Calculated properties

W3In intermetallic (space group #123); DFT-r2SCAN (remark: doubtful); mean Fermi velocity ⟨vF⟩: 4.489 10⁵ m/s
AlTaNi2 (space group P4/mmm); DFT-HSE06 (remark: doubtful); mean Fermi velocity ⟨vF⟩: 5.935 10⁵ m/s
Sc2OsPd intermetallic (space group #123), at the lattice parameters of Sc2OsNi; DFT-PBEsol (remark: doubtful); mean Fermi velocity ⟨vF⟩: 5.590 10⁵ m/s
Pd3Cd intermetallic (space group #221); LAK (remark: doubtful); mean Fermi velocity ⟨vF⟩: 3.216 10⁵ m/s
PtCu3 (space group Pm-3m), +1.5% uniaxial strain along [110]; DFT-r2SCAN (remark: doubtful); mean Fermi velocity ⟨vF⟩: 5.620 10⁵ m/s
AsS (space group P63/mmc), at 4.5 GPa; r2SCAN+D3(BJ) (remark: doubtful); mean Fermi velocity ⟨vF⟩: 9.853 10⁵ m/s
rock-salt LaS; r2SCAN+rVV10 (remark: doubtful); mean Fermi velocity ⟨vF⟩: 7.308 10⁵ m/s
NiAs-type ScTe (space group #194), -0.8% uniaxial strain parallel to [11-20]; DFT-PBEsol (remark: doubtful); mean Fermi velocity ⟨vF⟩: 3.137 10⁵ m/s
PtGe (platinum germanide) (space group #194), at the lattice parameters of ZrGe; TM (remark: doubtful); mean Fermi velocity ⟨vF⟩: 6.864 10⁵ m/s
InBi (space group P-6m2), +2% uniaxial strain along [0001], other dimensions held; r2SCAN+D3(BJ); mean Fermi velocity ⟨vF⟩: 10.05 10⁵ m/s
Sr2PtLi intermetallic (space group #160), at the lattice parameters of Sr2PtZn; DFT-PBEsol (remark: doubtful); mean Fermi velocity ⟨vF⟩: 4.145 10⁵ m/s
Fe3Pt intermetallic (space group #123); WC (remark: doubtful); mean Fermi velocity ⟨vF⟩: 2.472 10⁵ m/s
ZrGe (zirconium germanide) (space group #194), starting from the wurtzite structure; LAK (remark: doubtful); mean Fermi velocity ⟨vF⟩: 4.447 10⁵ m/s
awaruite (FeNi3), (111)-plane biaxial strain: +4.5%; DFT-r2SCAN (remark: doubtful); mean Fermi velocity ⟨vF⟩: 3.582 10⁵ m/s
B2 PbSe; DFT-r2SCAN; mean Fermi velocity ⟨vF⟩: 4.293 10⁵ m/s
InPbTe2 (indium lead telluride) (space group #123); DFT-PBEsol (remark: doubtful); mean Fermi velocity ⟨vF⟩: 5.657 10⁵ m/s
PdIn intermetallic (space group #63); DFT-PBEsol (remark: doubtful); mean Fermi velocity ⟨vF⟩: 9.127 10⁵ m/s
ScPt2Zn intermetallic (space group #123); rMS-RPBEl (remark: doubtful); mean Fermi velocity ⟨vF⟩: 7.616 10⁵ m/s
Bi (space group #62), under an applied pressure of 2 GPa; DFT-PBEsol; mean Fermi velocity ⟨vF⟩: 6.436 10⁵ m/s
CsCl-type CoSi (space group #221); r2SCAN+rVV10; mean Fermi velocity ⟨vF⟩: 2.542 10⁵ m/s; spin polarization ratio near the Fermi energy: -66.10 %; largest single-site spin moment (m_max): 0.940 μB
WCu2Zn intermetallic (space group #123); HSE12 (remark: doubtful); mean Fermi velocity ⟨vF⟩: 8.087 10⁵ m/s
Au2AgSn intermetallic (space group #160); DFT-r2SCAN (remark: doubtful); mean Fermi velocity ⟨vF⟩: 10.46 10⁵ m/s
WMo (space group Fd-3m); OFR2 (remark: doubtful); mean Fermi velocity ⟨vF⟩: 4.796 10⁵ m/s
WPt3 (space group R-3m); DFT-PBEsol (remark: doubtful); mean Fermi velocity ⟨vF⟩: 5.175 10⁵ m/s
V2C (space group P-3m1); DFT-PBEsol (remark: doubtful); mean Fermi velocity ⟨vF⟩: 1.989 10⁵ m/s
LaYMgAl intermetallic (space group #99), at the lattice parameters of LaYAgAl; SCAN (remark: doubtful); mean Fermi velocity ⟨vF⟩: 2.472 10⁵ m/s
TaSn intermetallic (space group #194); rSCAN (remark: doubtful); mean Fermi velocity ⟨vF⟩: 3.054 10⁵ m/s
Mn2PtIn intermetallic (space group #216), at the lattice parameters of Mn2CoIn; DFT-PBEsol; mean Fermi velocity ⟨vF⟩: 2.882 10⁵ m/s; spin polarization ratio near the Fermi energy: -21.52 %; largest single-site spin moment (m_max): 3.178 μB
MgAg2Sn (space group P4/mmm); rMGGAC (remark: doubtful); mean Fermi velocity ⟨vF⟩: 10.23 10⁵ m/s
AuAg intermetallic (space group #221); LDA (VWN) (remark: doubtful); mean Fermi velocity ⟨vF⟩: 11.20 10⁵ m/s
SrZnSn intermetallic (space group #187); DFT (LDA) (remark: doubtful); mean Fermi velocity ⟨vF⟩: 4.275 10⁵ m/s
WCo2Pt intermetallic (space group #123); AM05; mean Fermi velocity ⟨vF⟩: 2.233 10⁵ m/s; G_VRH: 152.4 GPa; E_Hill: 392.5 GPa; C11: 485.9 GPa; C12: 226.5 GPa; C13: 239.6 GPa